According to HISS, oxygen interstitial near the heterointerface of an amorphous HfO2 film on amorphous In2O3 (host: amorphous In2O3, depth from interface 1: 1.0 Å, coordination at charge +2: 1 Hf + 2 In, at charge -2: 2 Hf + 2 In) (remark: one site in one model; shallow levels aren't counted; the defect moves or rebonds away from this site; its depth differs with its charge) has a preferred charge state for a Fermi level at the valence band top of amorphous In2O3 of 2 e and a charge state of lowest formation energy at the conduction band minimum of amorphous In2O3 of -2 e.